- KAlO2 [Pna21]: HSE06 hybrid DFT lowest q = 0 optical phonon frequency ν_opt (minus sign if imaginary) 66.33 1/cm
- ZrAuCu4 [F-43m], +1.6% biaxial strain in the (111) plane: r2SCAN meta-GGA lowest q = 0 optical phonon frequency ν_opt (minus sign if imaginary) 97.01 1/cm